DFT results

r²SCAN gives strontium oxide (Sr4O3) (P4/nmm) an atomic volume of 22.7 Å³/atom. r²SCAN+rVV10 gives silver indium zirconium telluride (AgInZrTe4) (P4_122) a magnetic moment per atom of 0.00 μ_B/atom. r²SCAN predicts that MgMn2Al intermetallic (Fm-3m) has a bulk modulus B_0 of 68 GPa. r²SCAN gives barium ruthenium fluoride (BaRuF5) (P2_1/c) (remark: the magnetic order is undecided) a largest atom-resolved magnetic moment of 0.68 μB, a net magnetization of 0.12 T and a magnetic energy difference ΔE = E_other − E_FM (lowest-energy other order) of 0.0 meV per magnetic atom.